Computed values

compound & functional & remark & ΔE for moving the solute from its most stable bulk Rh site to the segregation site (negative = downhill) [eV] \\
\hline
Hf grain-boundary diffusion in fcc Rh along the Σ5 (310)[001] symmetric tilt boundary & PBEsol & the same calculation in r2SCAN missed its lab check & -0.83 \\